{"formula": "Ag₅Bi", "sg": "No. 155", "xc": "DFT-PBE", "formation enthalpy [eV per atom]": 0.06}
{"formula": "Bi2TaNbO8", "sg": "Pm", "xc": "DFT-PBEsol", "formation enthalpy [eV per atom]": -2.09}
{"formula": "Al₄TeSeSO", "case": "2D sheet", "xc": "DFT-PBEsol", "formation enthalpy [eV per atom]": -0.91}
{"formula": "NaLiO", "sg": "No. 62", "xc": "PBEsol+D3(BJ)", "remark": "doubtful: it includes the strain energy of another functional's geometry", "formation enthalpy [eV per atom]": -1.62}
{"formula": "Sn₂AsBr", "sg": "No. 31", "xc": "r²SCAN+rVV10", "remark": "doubtful: it includes the strain energy of another functional's geometry", "formation enthalpy [eV per atom]": -0.42}
{"formula": "hexagonal MoSi₂", "experiment": "MoSi2 (I4/mmm): formation enthalpy = -31.48 kcal/mol, or -0.455 eV/atom (298 K)", "xc": "AM05", "remark": "doubtful: it includes the strain energy of another functional's geometry", "formation enthalpy [eV per atom]": -0.63}
{"formula": "Mg3Sn2SiN6", "sg": "P31m", "xc": "PBE+D3", "formation enthalpy [eV per atom]": -0.67}
{"formula": "Na₅InSe₄", "sg": "No. 11", "xc": "DFT-PBEsol", "formation enthalpy [eV per atom]": -0.97}
{"formula": "TiSnSe4", "sg": "Imma", "xc": "PET-OMat-S (machine-learned potential)", "formation enthalpy [eV per atom]": -0.68}
{"formula": "ordered Sn₀.₅Ge₀.₅Bi₂Te₄", "sg": "No. 8", "xc": "PBE+D3(BJ)", "formation enthalpy [eV per atom]": -0.21}
{"formula": "ordered Sb₂Se₁.₅S₁.₅", "sg": "No. 10", "xc": "PBE+D3(BJ)", "formation enthalpy [eV per atom]": -0.30}
{"formula": "TaW₂", "sg": "No. 69", "xc": "DFT-r2SCAN", "remark": "doubtful: it includes the strain energy of another functional's geometry", "formation enthalpy [eV per atom]": -0.05}
{"formula": "RuNiAl3", "sg": "I4mm", "xc": "DFT-r2SCAN", "formation enthalpy [eV per atom]": -0.66}
{"formula": "Sn2GeSeTe2", "sg": "P3m1", "xc": "DFT-PBEsol", "formation enthalpy [eV per atom]": -0.26}
{"formula": "ZnCd₅O₆", "sg": "No. 157", "xc": "SevenNet-l3i5 (machine-learned potential)", "formation enthalpy [eV per atom]": -1.08}
{"formula": "CaMgCuS3", "sg": "P-62m", "xc": "PET-OMat-S (machine-learned potential)", "formation enthalpy [eV per atom]": -1.04}
{"formula": "NiRu", "sg": "No. 166", "xc": "WC", "formation enthalpy [eV per atom]": 0.17}
{"formula": "10H-PbI₂", "sg": "No. 156", "case": "2D sheet, 1 layer", "xc": "r²SCAN+D3(BJ)", "formation enthalpy [eV per atom]": -0.93}
{"formula": "BiAsSb2S6", "sg": "Cm", "xc": "rVV10", "formation enthalpy [eV per atom]": -0.32}
{"formula": "CrMoN₂", "sg": "No. 156", "xc": "DFT-PBE", "remark": "doubtful", "formation enthalpy [eV per atom]": -0.42}
{"formula": "MoOS", "sg": "P4/nmm", "case": "sheet, 1 layer", "xc": "PBE+D3(BJ)", "formation enthalpy [eV per atom]": -0.84}
{"formula": "ordered Hf₀.₅Ti₀.₅N", "sg": "No. 129", "xc": "DFT-PBE", "formation enthalpy [eV per atom]": -1.73}
{"formula": "H₈AsPF₂", "sg": "No. 8", "xc": "PBE+D3(BJ)", "formation enthalpy [eV per atom]": -0.46}
{"formula": "Na2BaSi4", "sg": "Ima2", "xc": "BLYP", "remark": "doubtful: it includes the strain energy of another functional's geometry", "formation enthalpy [eV per atom]": -0.19}